DFT results

In-Ga-Zn oxide (amorphous, 2:3:1 metal atomic ratio), O atom (bonded to 1 In and 2 Ga at 1.85 to 2.15 Å), defect-free, quenched sample 1
functional: LAK on r²SCAN geometries
remark: such values missed their lab check; a learned potential made the glass
oxygen-17 quadrupolar coupling C_Q: 4.51 MHz

atomic P on the stepped Mo(321) surface, 1.8 P atoms/nm², most stable site
functional: BEEF-vdW on rescaled rev-vdW-DF2 geometries
remark: the same calculation in rev-vdW-DF2 missed its lab check on pure metals
E_ads(P) vs. PH3(g) − 3/2 H2(g) (exothermic if < 0): -2.59 eV

In-Ga-Zn oxide (amorphous, 3:1:2 metal atomic ratio), Ga atom (neighbours O at 1.82, 1.82, 1.84 and 1.93 Å; nearest metal Zn at 2.80 Å), defect-free, quenched sample 2
functional: r²SCAN ΔSCF
remark: not checked against measurements; a learned potential made the glass
gallium 2p core-level binding energy minus its mean value in the film without defects: -0.18 eV

InGaZnO4 quenched into the amorphous state at 270 K ps⁻¹, Ga atom (bonded to 5 O; 3.53 Å from the defect) at an O vacancy (charge +2; the missing O was bonded to 3 In; nearest metals In at 2.3 Å, In at 2.5 Å, In at 2.7 Å, In at 3.2 Å and Ga at 3.5 Å)
functional: r²SCAN
remark: not checked against measurements; a learned potential made the glass; without the cell's charged background, about 0.2 eV higher per unit of positive charge; with the core hole its sign may differ
initial-state gallium 1s core-electron binding energy minus its mean value in the film without defects: -0.23 eV
initial-state ΔBE(Ga 1s) vs. the same atom without the defect: -0.12 eV

freestanding rutile-type TiO2 (P42/mnm) nanosheet with (101) faces and a thickness of 3 cation layers, bare
functional: r²SCAN on r²SCAN+rVV10 geometries
remark: not checked against measurements
specific surface energy (mean of both faces): 1.4 J m-2
absolute value of the vacuum-level discontinuity across the film: 0.00 eV

gas-phase reaction WOF4 + NH3 → WOF3(NH2) + HF
functional: ωB97M-V//PBE0-D3(BJ)
remark: not checked against measurements
298 K reaction enthalpy: 54.6 kJ/mol
ΔrG (298 K, 1 bar): 53 kJ/mol
ΔrG (500 K, 1 bar): 51 kJ/mol
ΔrG (700 K, 1 bar): 47 kJ/mol

(010)-oriented 180° domain boundary in polar orthorhombic ZrO2, space group Pca2_1, with the tetragonal pattern reversed and the polar layers in register, which is locally Pbca, strained across the polar axis by 0% along a and -1.5% along b
functional: GGA-PBEsol
remark: not checked against measurements; the top may be too high, as the path runs back on itself; a lower form on the path isn't counted
barrier for the whole wall to move one step with oxygen crossing the cation plane: 161.7 mJ/m²

TiN [Fm-3m], Mo migration by the interstitial mechanism
functional: PBEsol on r²SCAN geometries
remark: not checked against measurements
migration energy for three-dimensional diffusion: 1.23 eV
solution energy at the highest saddle point, relative to bulk Mo: 11.83 eV

amorphous GaZnO_x (Ga/Zn = 1/5), O atom (bonded to 4 Zn; 3.92 Å from the defect) at interstitial H (charge -1; as a hydroxyl; nearest metals Zn at 2.4 Å, Zn at 2.4 Å, Zn at 2.4 Å, Ga at 2.9 Å and Zn at 2.9 Å)
functional: r²SCAN
remark: such values missed their lab check; a learned potential made the glass; metals trap two of the electrons, and in HSE06 such forms are almost never as stable as charge +1
oxygen-17 quadrupolar coupling C_Q: -1.86 MHz
quadrupolar asymmetry: 0.77

(10-10)-oriented 180° domain wall in Al0.917La0.083N with the wurtzite structure, the zigzag inversion boundary IDB*, one random arrangement of 216 sites
functional: HSE06 on r²SCAN+rVV10 geometries
remark: not checked against measurements
domain wall energy: 156 mJ/m²
mean domain-wall motion barrier (rigid planar wall, one step): 558 mJ/m²

otherwise adsorbate-free GaN(10-10) surface, reaction In(CH3)3(g) + NH2* → NH(In(CH3)2)* + CH4(g) (exchange with a surface group; the two bonds swap partners) at a surface Ga atom, a neighbouring N bears H, 1.32 nm² cell
functional: r²SCAN+rVV10
remark: other bonds change too
d(In–N) at the TS (bond formed): 2.18 Å
d(C–H) at the TS (bond formed): 1.45 Å
TS bond length of the In–C bond that is cleaved: 2.52 Å
TS bond length of the N–H bond that is cleaved: 1.30 Å
lower bound on ν‡ (imaginary mode, absolute value): 1437 cm-1

the gas-phase reaction InMe(NH2)2 → In(NH2)2 + Me
functional: a collision-limit estimate on r²SCAN-D4//PBE0-D3(BJ)
remark: not checked against measurements
log10 of an upper bound on the high-pressure rate constant in s⁻¹ at 200 °C: -8.3
log10 of an upper bound on the high-pressure rate constant in s⁻¹ at 300 °C: -3.8
log10 of an upper bound on the high-pressure rate constant in s⁻¹ at 400 °C: -0.6

HfSiO4 [I41/amd], P on Si's site, net spin 1 μB at charge -2 and 0 μB at charge -3
functional: DD-r²SCAN
remark: one charge is never the lowest (negative U); it has rearranged away from the named sites; such values missed their lab check
E_abs for electron photoemission to the conduction band from q = -3 (vertical): 4.15 eV
vertical optical emission energy, defect to valence band, charge -3 before capture: 4.44 eV

cyclo[C(CH2CH3)CH2CH2CH2CH2] adsorbed on δ-phase Ni2Si(100) with Ni termination (axes b < a < c)
functional: rev-vdW-DF2
remark: this method missed its lab check
formation energy ΔEf with respect to gaseous CH4 and H2: 4.38 eV

gas-phase ion-pair formation e⁻ + InCl2(NMe2) → InCl(NMe2)⁺ (as loosely held pieces) + Cl⁻ + e⁻
functional: B2GP-PLYP-D3(BJ)//ωB97X-D3(BJ)
remark: not checked against measurements
thermochemical threshold at 0 K: 5.41 eV

gas-phase dissociative ionization e⁻ + AlMe(OMe) → AlMe + OCH3⁺ (rearranged) + 2 e⁻
functional: PBE0-D3(BJ)//ωB97X-D3(BJ)
remark: not checked against measurements
thermochemical threshold at 0 K: 10.68 eV